Computed values

DFT-r2SCAN gives MgPt₂Ga (I4/mmm) a cell length a of 4.056 Å, a c of 7.261 Å, a volumetric mass density of 13.46 g cm⁻³ and a mean distance to the closest neighbouring atom of 2.722 Å. DFT-r2SCAN predicts that Ag₃O₂ (R3̄m) has a cell length a of 6.504 Å, a c of 6.768 Å, a volumetric mass density of 7.146 g cm⁻³, a mean distance to the closest neighbouring atom of 2.025 Å and a mean separation ⟨d⟩ between silver and its 2 closest neighbors of 2.025 Å.